First-principles data

According to DFT-PBEsol, Ge<sub>Al</sub> (14-fold site) in Fe<sub>4</sub>Al<sub>3</sub>Si (space group P4/mmm, No. 123) (on 1 of 12 sublattice sites) has an a-axis length of 2.803 Å, a unit-cell edge length c of 11.32 Å, an average bond length at the dopant site (14 nearest neighbors) of 2.601 Å and a volumetric strain based on volume per atom of -0.171 %.